Simulation summary

am-InGaZnO$_4$, In atom (bonded to 5 O; to 6 O without the defect; 2.45 Å from the defect) at an O vacancy holding one H (charge +1; as H on metal; the missing O was bonded to 1 In, 1 Ga and 2 Zn; nearest metals Ga at 1.9 Å, Zn at 2.3 Å, Zn at 2.4 Å, In at 2.5 Å and Zn at 3.2 Å)
functional: LAK on r2SCAN geometries
remark: such values missed their lab check, which had only other elements; a learned potential made the glass
quadrupole coupling C_Q of ¹¹⁵In: -254 MHz